First-principles data

Formula & System & Theory & Remark & Result \\
\hline
amorphous SiO₂ surface at a coverage of 4.1 Si-CH₃ groups per nm² & C atom (in a molecule with no bond to the surface; bonded to 3 H and C; 1.5 Å above the adsorbate-free surface's top heavy atom) of intact adsorbed (3-aminopropyl)triethoxysilane, coverage 0.69 per nm² & HSE06 ΔSCF on r2SCAN+rVV10 geometries & not checked against measurements; one small patch, and a learned potential made the glass & core-level C 1s binding-energy shift (relative to C bonded to 3 H and C in gaseous APTES) -0.88 eV \\
bare Mo(110) vs. AlN(0001) with θ(NH₂) = 0.75 and θ(NH₃) = 0.25 per top Al atom & initial uptake of MoCl5 after the inhibitor bis(dimethylamino)dimethylsilane (100 Pa; a full layer wherever it stays), precursor at 10 Pa & transition-state theory on optB88-vdW//r2SCAN+rVV10 (no better than guessing on published processes) & r2SCAN+rVV10 missed its lab check on sticking probabilities; first steps on ideal surfaces, not a film's selectivity; this approach missed its lab check on selectivity; uptake on AlN may be too low; uptake on Mo(110) is rough & log10 of the uptake rate on Mo(110) over that on AlN (250 °C) 2.9; log10 of the uptake rate on Mo(110) over that on AlN (400 °C) 3.4; log10 of the uptake rate on Mo(110) over that on AlN (550 °C) 3.6 \\
W_Ni defect 5.0 Å beneath the Ni/Si-terminated (010) surface of NiSi & axes b < a < c & rev-vdW-DF2 & this method missed its lab check on pure metals & substitution energy (W taken from solid W, Ni returned to ferromagnetic solid Ni) 2.19 eV \\
amorphous InGaZnO4 & Zn atom (neighbours O at 1.89, 1.95 and 2.04 Å; H at 1.74 Å; nearest metal Ga at 3.02 Å; 1.74 Å from the defect) at an O vacancy holding one H (charge -1; as H on metal; the missing O was bonded to 1 In and 2 Zn; nearest metals Zn at 1.9 Å, In at 2.2 Å, Zn at 2.4 Å, Ga at 3.0 Å and Zn at 3.5 Å) & r2SCAN & such values missed their lab check; a learned potential made the glass; metals trap two of the electrons, and in HSE06 such forms are almost never as stable as charge +1 & quadrupole coupling C_Q of ⁶⁷Zn 23.1 MHz; field-gradient asymmetry η 0.32 \\
short-circuited V(001)/BaTiO₃(001)/V(001) capacitor with a tetragonal P4mm film & 17 cation planes thick, ending in TiO2, bcc V strained to fit the film, abrupt single-domain model & r2SCAN+rVV10 & not checked against measurements & mean out-of-plane polar cation-anion offset in the bulk 0.14 Å \\
bare Si(100), with buckled dimers (p(2×2)) & F atom (bonded to S; one of 4 alike) of intact adsorbed SF4, coverage 0.85 per nm² & HSE06 ΔSCF on r2SCAN+rVV10 geometries & its lab check passed, but had no case like this; at best metastable, as a reacted form is lower & core-level F 1s binding energy (from the vacuum level of the adsorbate-free surface, calibrated to one measured line) 689.60 eV \\
single Zn atom on freestanding monolayer 1H-WS₂ with an O_S substitutional defect in the upper face & - & rev-vdW-DF2 on r2SCAN+rVV10 geometries & not checked against measurements & barrier to pass through the sheet from where it lands (from above) 6.66 eV; barrier to pass through the sheet from where it lands (from below) 6.57 eV \\
a C dangling bond (backed by three Si, a C adatom over a second-layer C) near the interface of nitrided SiO2 on the polar faces of 4H-SiC & 0.5 Å into the amorphous SiO2 from interface 1, the Si face, (0001), of 4H-SiC against nitrided SiO2, total charge +1, reaction: C-H + H on an anion → bare C + H2 & HSE06 & one path at one site in one model; the bonds that change differ from those named; an end point may not be fully relaxed; more than one step, with one saddle converged; this method missed its lab check & reverse barrier 0.94 eV \\
gas-phase reaction TaBr5 + H2S → TaBr4(SH) + HBr & - & PBE0-D3(BJ) & - & magnitude of the transition state's imaginary frequency 104 cm-1; S-H distance in the transition state (breaking bond) 1.905 Å; Ta-Br distance in the transition state (breaking bond) 3.005 Å; Br-H distance in the transition state (forming bond) 1.532 Å; Ta-S distance in the transition state (forming bond) 2.498 Å \\
gaseous AuCl(PH3) & name: chloro(phosphine)gold & CCSD(T)//ωB97X-D3(BJ) & not checked against measurements; the ion may have a lower form & adiabatic electron affinity 0.23 eV; anion vertical detachment energy 1.39 eV \\
H-loss channel forming SiH(AsH₃)⁻ in DEA to gaseous SiH₂(AsH₃) & - & PBE0-D3(BJ)//ωB97X-D3(BJ) & not checked against measurements; a ground state's spin is unsure & thermochemical threshold energy at 0 K 2.39 eV \\
the gas-phase dissociative electron attachment e⁻ + AlH2(iPr) → AlH2 + iPr⁻ & - & B2GP-PLYP-D3(BJ)//ωB97X-D3(BJ) & not checked against measurements & thermochemical threshold energy at 0 K 3.31 eV \\